Simulation summary

| Formula | Symmetry | Method | Volume per atom [Å3/atom] |
|---|---|---|---|
| UK2OS3 | No. 71 | r²SCAN+rVV10 | 25.3 |